Formula  Space group  System  Functional  Result
SrRhZnIn  R3m  -  HSE06  near-Fermi-level density of states (DOS, window half-width ≈ 0.2 eV) 0.560 states/eV per atom; average Fermi velocity 4.314 10⁵ m/s
MoP  I4₁md  (110) slab, thickness t = 7.9 Å  PET-MAD-S 1.6 (machine-learned potential)  E_surf 2.0 J m-2